First-principles data

MS-PBEl predicts that the (110) surface of TaAu2Cu (P4mm) (6.1 Å film) (remark: doubtful: it includes the strain energy of another functional's geometry) has a surface energy γ of 1.6 J m-2.